r²SCAN gives Ca2Ag2AlGa5 in Amm2 an average DOS within approximately ±0.4 eV of the Fermi level of 0.330 states/eV per atom and an alloy formation enthalpy from the I4mm parent compounds CaAgGa3 and CaAgAl3 of 17.13 meV/atom.
GGA-PBEsol gives Mo substituting for V in TaVPd6 in P4/mmm (1 in 4) an average DOS within approximately ±0.4 eV of the Fermi level of 0.772 states/eV per atom, a net spin magnetic moment per cell of 9.918 Bohr magnetons and a largest on-site spin moment of 2.090 Bohr magnetons.
HSE gives Ba3Ag8 in Immm an average DOS within approximately ±0.4 eV of the Fermi level of 0.332 states/eV per atom.
HISS gives K3ScTa2O9 in P-3m1 an average DOS within approximately ±0.4 eV of the Fermi level of 0.450 states/eV per atom.
r2SCAN+rVV10 gives Ta substituting for Co in Mn2CoGe in F-43m (1 in 8) an average DOS within approximately ±0.4 eV of the Fermi level of 0.421 states/eV per atom, a DOS spin polarization near EF of 2.58 %, a net spin magnetic moment per cell of 61.92 Bohr magnetons and a largest on-site spin moment of 3.705 Bohr magnetons.
GGA-PBEsol predicts that In replacing Sn in La3SnO3 in C2/m (1 in 4) (remark: doubtful: the average over energy may be far from the value at the Fermi level itself, and can even change the other way) has an average DOS within approximately ±0.4 eV of the Fermi level of 0.238 states/eV per atom.
rVV10+SOC gives LaRuIrP2 in I-4m2 an average DOS within approximately ±0.4 eV of the Fermi level of 0.517 states/eV per atom.
LDA predicts that Mn substituting for Co in ZrRuCoGa in F-43m (25% Mn) has an average DOS within approximately ±0.4 eV of the Fermi level of 0.541 states/eV per atom, a DOS spin polarization near EF of -32.71 %, a net spin magnetic moment per cell of 1.335 Bohr magnetons and a largest on-site spin moment of 1.291 Bohr magnetons.